Computed values

Formula & Space group & System & experiment & Method & Remark & Magnetic moment per atom [μB per atom] \\
\hline
MnFe$_{2}$Al$_{3}$ & No. 123 & - & - & r2SCAN+SOC & - & 0.55 \\
TiVTa$_{2}$O$_{8}$ & No. 44 & - & - & r2SCAN+rVV10 & - & 0.25 \\
AgScMnCl$_{6}$ & No. 149 & cell parameters taken from KScMnCl$_{6}$ & - & DFT-LDA & - & 0.56 \\
CrFePd$_{8}$Au$_{2}$ & No. 69 & - & - & BLYP & not the ground state & 0.58 \\
Heusler ScCo$_{2}$Sn & - & +1.5% equibiaxial strain in (001) & unstrained ScCo2Sn (Fm-3m): saturation moment per atom 0.255 μB (at 4.2 or 5 K) & hybrid DFT (HSE06) & - & 0.77 \\
BaCrNiAs$_{2}$ & No. 119 & +2.4% equibiaxial strain in (100) & - & TASK & doubtful & 0.40 \\
Fe$_{4}$Ni$_{5}$ & No. 139 & - & - & DFT-LDA & - & 1.50 \\
Mn$_{3}$Pt$_{2}$ & No. 123 & - & - & OFR2 & not the ground state; doubtful & 1.84 \\
cubic Ba2IrO6Zn & Fm-3m, cubic & under biaxial strain of +1% in the (001) plane & - & hybrid DFT (HSE06) & not the ground state & 0.30 \\
Cu$_{2}$CoCrO$_{4}$ & No. 12 & +2.4% equibiaxial strain in (001) & - & DFT (r2SCAN) & doubtful: the run may have ended in a false, metastable or unconverged electronic or spin state & 0.25 \\
Hf$_{2}$Mn$_{3}$Ir & No. 166 & -3% equibiaxial strain in (11-20) & - & optPBE-vdW & not the ground state & 0.69 \\
Ba$_{2}$NiN$_{2}$ & No. 69 & - & - & AK13 & - & 0.00 \\
L12 VPd$_{3}$ & - & +0.8% equibiaxial strain in (111) & - & WC & not the ground state; doubtful & 0.31 \\
RhO$_{2}$F$_{6}$ & No. 2 & under 2 GPa pressure & - & r2SCAN+D3(BJ) & - & 0.11 \\
Ta$_{2}$NbCo$_{6}$Ga$_{3}$ & No. 71 & - & - & DFT (r2SCAN) & - & 0.50 \\
CaMnCr$_{4}$Se$_{8}$ & No. 216 & +0.5% uniaxial strain parallel to [111] & - & r2SCAN+rVV10 & - & 1.21 \\
Co$_{3}$Zn & No. 187 & - & - & r2SCAN+rVV10 & - & 1.31 \\
trigonal S2Te2VW & P3m1, trigonal & in the NbWS2Te2 lattice & - & DFT-LDA & - & 0.10 \\
inverse Heusler Mn$_{2}$RuSn & No. 216 & under biaxial strain of -1.5% in the (111) plane, other dimensions fixed & - & BEEF-vdW & - & 1.80 \\
CuSiO$_{3}$ & No. 51 & -1% equibiaxial strain in (001) & - & vdW-DF-C09 & not the ground state & 0.20 \\
MnCoAl & No. 129 & - & - & rMS-RPBEl & - & 0.57 \\
CrCo2Al & Fm-3m & -1% biaxial strain in the (001) plane & unstrained CrCo2Al (Fm-3m): saturation moment per atom 0.325 μB (approximate value, sample possibly site-disordered) & DFT (r2SCAN) & - & 0.75 \\
Rb$_{2}$CuBr$_{3}$Cl & No. 38 & - & - & LDA+SOC & not the ground state & 0.12 \\
Fe$_{2}$PdPt & No. 119 & - & - & DFT-LDA & - & 1.61 \\